{"compound": "amorphous In-Ga-Zn oxide (In:Ga:Zn = 3:1:2)", "system": "In atom (bonded to 6 O at 2.09 to 2.32 Å), defect-free, quenched sample 7", "method": "HSE06 on r²SCAN geometries", "remark": "such values missed their lab check, which had only other elements; a learned potential made the glass", "¹¹⁵In nuclear quadrupole coupling constant (C_Q) [MHz]": 245}
{"compound": "Mo(833)", "space_group": "No. 229", "system": "unreconstructed, vicinal to (211)", "method": "DFT-PBEsol", "remark": "not checked against measurements", "E_surf [J m⁻²]": 3.42, "measured": "Mo (Im-3m): mean surface energy 1.96 J/m² (at melting point)"}
{"compound": "reaction HF + Ge(OH)3(OGeF3) → GeF4 + Ge(OH)4 in aqueous solution", "system": "undissociated molecules at 1 mol/L in pure water, no explicit solvent", "method": "r²SCAN-D4/SMD//B3LYP-D4", "remark": "checked against only a few measurements; the continuum hydrates HF too weakly", "change in Gibbs energy on reaction at 25 °C [kJ mol⁻¹]": -10.4}
{"compound": "antipolar Pbca-HfO2 with 6.25% of the host cations replaced by silicon", "system": "clamped to the polar phase's (001) plane at -2% biaxial strain, in its own lowest orientation, one quasi-random Hf30Si2O64 cell", "method": "DFT-PBEsol", "remark": "not checked against measurements", "calculated band gap Eg (counting any defect levels) [eV]": 3.84}
{"compound": "free pair of neutral yttrium and tungsten atoms", "system": "lowest electronic state found, relative to the separate atoms", "method": "scalar-relativistic MP2", "remark": "not checked against measurements", "V(r = 0.6 Å) [eV]": 1745.1, "V(r = 0.7 Å) [eV]": 991.4, "V(r = 0.8 Å) [eV]": 591.5, "V(r = 0.9 Å) [eV]": 359.2, "V(r = 1 Å) [eV]": 220.0}
{"compound": "clean (10-10) surface of AlN", "system": "Si atom (bonded to 3 C and N) of intact adsorbed SiMe3(NMe2), coverage 1.08 per nm²", "method": "PBEsol ΔSCF on r²SCAN+rVV10 geometries", "remark": "its lab check passed, but had no case like this; at best metastable, as a reacted form is lower", "EB(Si 2p3/2) (adsorbate-free surface E_vac = 0, calibrated to one experimental line) [eV]": 106.08}
{"compound": "Sn4Rh6B", "space_group": "No. 194", "system": "r2SCAN structure", "method": "r²SCAN + Boltzmann transport with a constant mean free path", "remark": "this method missed its lab check; a component's sign depends on the scattering that is assumed; so anisotropic that a polycrystal's value can lie far from the mean", "ordinary Hall coefficient for B ∥ a and ωcτ ≪ 1 at 295 K (RH < 0 for electrons) [×10⁻¹⁰ m³/C]": 8.85, "normal Hall coefficient at 295 K in a weak magnetic field parallel to c (negative for n-type conduction) [×10⁻¹⁰ m³/C]": 1.10, "ordinary Hall effect (OHE) coefficient averaged over orientations at 295 K (weak field, negative for electrons) [×10⁻¹⁰ m³/C]": 6.26}
{"compound": "rupture of the Si–O linkage of Si(OSiH3)2(OH)-OSiH3 (a molecular model of SiO2) on attack by HF together with HCl in water", "system": "3 further explicit waters, etchant at 1 mol/L, its parts already together, an alternative to the lowest path found, associative path", "method": "LC-ωPBE-D3(BJ)/SMD//B3LYP-D4", "remark": "this method missed its lab check; a structure keeps a stray imaginary mode", "ΔG‡ at 25 °C (maximum rise in G from the reactants or any prior minimum) [kJ mol⁻¹]": 69.1}
{"compound": "perovskite-type SrSnO3", "system": "(110) film at -2% biaxial strain, space group Pnma, pseudocubic axes a ≤ b", "method": "PBEsol on r²SCAN+rVV10 geometries", "remark": "this method missed its lab check", "aa component of the electronic dielectric tensor": 4.38, "relative permittivity at optical frequencies for E ∥ b": 4.38, "cc component of the high-frequency dielectric tensor ε∞": 4.32}
{"compound": "T-phase (P4mm) BaTiO3 (001) layer between two grounded Pt (001) contacts", "system": "17 cation planes thick, ending in TiO2, at -1% biaxial strain, fcc Pt strained to fit the film, abrupt single-domain model, planes counted from the interface that the polarization points away from", "method": "r²SCAN+rVV10", "remark": "not checked against measurements", "cation–anion polar displacement along the film normal in cation plane 1 [Å]": 0.05, "cation–anion polar displacement along the film normal in cation plane 2 [Å]": 0.13, "cation–anion polar displacement along the film normal in cation plane 3 [Å]": 0.13, "cation–anion polar displacement along the film normal in cation plane 4 [Å]": 0.12, "cation–anion polar displacement along the film normal in cation plane 5 [Å]": 0.14, "cation–anion polar displacement along the film normal in cation plane 6 [Å]": 0.12}
{"compound": "zinc-blende AlSb", "system": "Sn at the Al position (Sn_{Al})", "method": "DD-RSH-CAM", "remark": "a lower state may be missing; a charge may not be stable; this method missed its lab check on levels", "zero-phonon transition energy for hole capture by the q = 0 defect [eV]": 1.49, "relaxation energy for hole capture in charge state 0 [eV]": 0.15, "average phonon energy ⟨ħω⟩ for hole trapping at a defect of charge 0 [meV]": 28, "Huang–Rhys factor (lower bound) for hole capture in the 0 charge state": 5.2, "classical activation barrier to radiationless hole capture at a centre of charge 0 [eV]": 3.13, "emission maximum assuming radiative hole capture by a center of charge 0 [eV]": 1.35}
{"compound": "a free-standing (001) film of 6 cation layers cut from tetragonal (P42/nmc) ZrO2", "system": "indexed on a 3.6 × 3.6 × 5.2 Å cell, in-plane lattice relaxed, with areas as cut, bare", "method": "r²SCAN+rVV10", "remark": "not checked against measurements; the film left that phase as it relaxed, and what it became depends on the search", "cation Bader charge averaged over cation layer 1 on both sides (layer 1 = outermost) [e]": 2.62, "cation Bader charge averaged over cation layer 2 on both sides (layer 1 = outermost) [e]": 2.66, "cation Bader charge averaged over cation layer 3 on both sides (layer 1 = outermost) [e]": 2.67}